Calculated properties

formula  space group  case  method  remark  result
MnBiS2Br  C2/m  Cd substituting for Mn (next to 4 Br and 2 S), 1 in 6  r2SCAN0  not the ground state  calculated widest gap near the Fermi level 3.172 eV; calculated gap between filled and empty levels 3.172 eV; net spin moment of the cell 25 μB; largest spin moment on one atom 4.668 μB
Sn3S4Se2  -  sheet  PBEsol+D3  -  electron affinity 5.3 eV
NbWMoCo5  Amm2  neutral Mo-on-W antisite defect, 32-atom cell, from the pure elements  MACE-MPA-0 (machine-learned potential)  -  defect formation energy 0.0 eV
IrCo5  P-62m  -  HSE  -  largest spin moment on one atom 2.088 μB
Au2Cu4Sn3Bi3  P3m1  Pt incorporated on the Au sublattice (next to 6 Bi and 2 Cu), 1 in 6  r²SCAN  -  lattice constant a 4.336 Å; lattice constant c 15.70 Å; mean distance from the doped site to its 8 nearest neighbours 2.813 Å; change in volume per atom -0.682 %
Gd2CCl  R-3m  (11-20) surface, 5.5 Å film  GGA-PBEsol  -  work function 2.9 eV
tetragonal strontium titanium trioxide  I4/mcm  Au incorporated on the Ti sublattice, 1 in 8  r²SCAN  -  substitution energy 11.5 eV
Ga2AlTe4  I-42m  -  r²SCAN  doubtful: it relaxed to a cell whose proportions differ from the given one's by over 8%  energy of formation -0.4 eV per atom
PdSe6I2  P-1  ultrathin sheet, 1 layer  PET-OMat-S+D3(BJ) (machine-learned potential)  doubtful: it relaxed to a cell whose proportions differ from the given one's by over 8%  cleavage energy 0.4 J/m²
Co4NiSi10  I4/mmm  Ir incorporated on the Co sublattice (site 2 of 2), 25% Ir  DFT-LDA  -  density of states within about 0.4 eV of the Fermi level 0.289 states/eV per atom
Sc4RhGa3  -  (110)-oriented film, about 9 Å thick, with Sn for the outermost Ga  HSE  -  calculated band gap 0.0 eV
Ba5Sr2Ca5  C2/m  K incorporated on the Sr sublattice, 1 in 6  r²SCAN  -  lattice constant a 14.24 Å; lattice constant b 6.751 Å; lattice constant c 14.17 Å; mean distance from the doped site to its 14 nearest neighbours 4.442 Å; change in volume per atom 0.724 %